Calculated properties

r2SCAN meta-GGA gives the (301) surface of Ta7Nb8PtC16 in P-1 a γ_surf of 1.48 J/m². r2SCAN meta-GGA gives orthorhombic O2SrZn in Pnma, #62 a formation energy per atom of -2.32 eV atom⁻¹. r2SCAN meta-GGA predicts that interstitial N in ZnRuO4 in P2/c (remark: may include the filling of a band, with the framework broken) has an interstitial nitrogen binding energy of -2.07 eV. r2SCAN meta-GGA predicts that hexagonal CoSnZr in P-62m, #189 has a net magnetic moment μ of 0.00 Bohr magnetons per atom.